Simulation summary

| crystal | space group | case | theory | remark | result |
|---|---|---|---|---|---|
| In-Ga-Zn oxide (amorphous, 1:4:1 metal atomic ratio) | - | O atom (bonded to 1 In, 2 Ga and 1 Zn at 1.86 to 2.33 Å), quenched, defect-free, sample ID 1 | LAK on r²SCAN geometries | such values missed their lab check; a learned potential made the glass | ¹⁷O quadrupole coupling constant (C_Q) -3.24 MHz |
| CTi | Fm3̄m | Ru at the Ti position | RPBE on r²SCAN geometries | not checked against measurements | E_sol(Ru), μ_Ru = E_bulk(Ru), μ_Ti = E_bulk(Ti) 3.09 eV |
| NbP | I4₁md | unsupported (112) film with a thickness of 1.09 nm, made, 10-atomic-layer slab, asymmetrically terminated, topmost layer Nb | RPBE on rescaled r²SCAN geometries | functionals differ widely on its moments | DOS at EF 0.446 states/(eV atom) |
| AlMe3 adsorbed on bare Ta(110) | - | coverage 0.81 per nm², intact | rev-vdW-DF2 | at best metastable, as a reacted form is lower in r2SCAN+rVV10 | min. d(Al–Ta), adsorbate Al to surface Ta 2.81 Å |
| alpha-Al₂O₃ | R3̄c | Cr at the Al position, charge 0, spin 3/2, about C3 symmetry, nucleus: Al with 6 O at 1.84 to 1.98 Å, 3.26 Å from the atom with the most spin, mean of 3 alike | PBEsol on HSE06 geometries | - | ²⁷Al nuclear quadrupole coupling constant (NQCC) 2.08 MHz; ∫(ρ↑ − ρ↓) dV over the atom's Voronoi cell 0.003 electrons |
| reaction RhCp(CO)2* → Rh(CO)2* + (Cp)* on Rh(211) | - | - | harmonic transition-state theory on rev-vdW-DF2 | this method missed its lab check on barriers; it probably has a faster way to split; no saddle was found on the path | log10 of the reverse reaction rate per site in s⁻¹ at unit coverages and 300 °C 10.2; reactive sticking coefficient at 300 °C (log10) 0.0 |
| O_i in a-In-Ga-Zn-O (In:Ga:Zn = 3:2:1) | - | at a site where it rests at charge 0 as a peroxide ion, with O bonded to In at 2.35 Å, In at 2.38 Å, In at 2.44 Å, and O bonded to In at 2.13 Å, In at 2.17 Å, In at 2.43 Å, Fermi level at the conduction band minimum, against ½O2 | r2SCAN | a learned potential made the glass; not checked against measurements, and a related check on crystals missed; a single hole may be bound too weakly; one site in one model | defect formation energy, q = -1 0.10 eV |
| O_i in a-InGaZnO₄ | - | at a site where it rests at charge 0 as a peroxide ion, with O bonded to Ga at 2.04 Å, Zn at 2.16 Å, In at 2.27 Å, and O bonded to Ga at 2.06 Å, Ga at 2.15 Å, In at 2.42 Å, Fermi level at the conduction band minimum, against ½O2 | HSE06 | a learned potential made the glass; not checked against measurements, and a related check on crystals missed; one site in one model | defect formation energy, q = 0 0.81 eV; defect formation energy, q = -2 -0.79 eV |
| bare Co(0001) | - | surface Co atom (bonded to H and 9 Co, and to P of the adsorbate; 0.1 Å above the adsorbate-free surface's top heavy atom; one of 2 alike) beside reacted PH3 (split into PH2 (on Co) and H (on Co)), coverage 1.19 per nm² | RPBE ΔSCF on r²SCAN+rVV10 geometries | its lab check passed, but had no case like this; other products may be lower; about the mean of a spin-split line | binding energy offset of the cobalt 2p3/2 photoemission peak from the substrate's own peak -0.03 eV |
| CTa | Fm3̄m | shear displacement of 1/2[11̄0] across the (110) slip plane | RPBE on r²SCAN geometries | not checked against measurements | unstable stacking-fault energy, relaxed only along the normal 1478 mJ/m² |
| W | Im-3m | interstitial F at the 1/2⟨111⟩ screw dislocation, Burgers vector 1/2⟨111⟩, line along ⟨111⟩, one defect per 8.2 Å of line | PBEsol | - | F nearest-neighbour distance in bulk 2 Å; Löwdin charge of F in the bulk -0.26 e |
| gas-phase reaction V(OMe)4 → V(OMe)3 + OMe | - | - | a collision-limit estimate on PBE0-D3(BJ) | not checked against measurements | upper-limit estimate of log10(k∞ / s⁻¹) at T = 200 °C -16.2; upper-limit estimate of log10(k∞ / s⁻¹) at T = 300 °C -10.0; upper-limit estimate of log10(k∞ / s⁻¹) at T = 400 °C -5.6 |
| In-Ga-Zn oxide (amorphous, 2:2:1 metal atomic ratio) | - | Ga atom (bonded to 4 O; 2.57 Å from the defect) at interstitial H (charge +1; as a hydroxyl; nearest metals Ga at 2.3 Å, Ga at 2.5 Å, Ga at 2.6 Å, In at 2.7 Å and In at 3.5 Å) | r2SCAN | not checked against measurements; a learned potential made the glass; includes a lasting rearrangement of the glass; without the cell's charged background, about 0.2 eV higher per unit of positive charge; with the core hole its sign may differ | initial-state ΔBE(Ga 1s) vs. the Ga mean in the defect-free film 0.20 eV; Ga 1s binding energy shift without final-state effects, relative to the same atom in the absence of the defect 0.08 eV |
| gas-phase reaction Hf(CH3)2Cp2 + Si(OH)2(OSiH3)2 → Hf(OSi(OH)(OSiH3)2)(CH3)Cp2 + CH4 | - | second reactant: a molecular model of a geminal silanol; surface modeled: silica | ωB97X-D3(BJ) | - | distance between the newly bonded Hf and O atoms in the first product 1.99 Å; Hf-O Mayer BO (bond formed, product 1) 0.86; Hirshfeld charge of Hf in the first product 0.59 e; newly formed H–C bond distance in product 2 1.10 Å; Mayer bond order of the new H-C bond in the second product 1.00 |
| Al/Co-terminated CoAl(110) with adsorbed Al(C₂H₅)₂F | - | - | rev-vdW-DF2 | some starts fell apart, so it may be short-lived | minimum bond length from adsorbed-species aluminum to surface cobalt 2.42 Å; shortest Al(adsorbate)–Al(surface) bond length 2.69 Å; minimum bond length from adsorbed-species carbon to surface cobalt 2.17 Å; minimum bond length from adsorbed-species fluorine to surface aluminum 1.93 Å; maximum Al-C bond length within the adsorbate 2.25 Å; d_C–C of the adsorbed species 1.54 Å |
| one Rh atom on free-standing monolayer 1H-WS2 with one W vacancy | - | - | r²SCAN+rVV10 | not checked against measurements; a trap on the path costs more to leave; leaving the opening costs more | through-plane migration barrier across the sheet from the landing site 0.03 eV |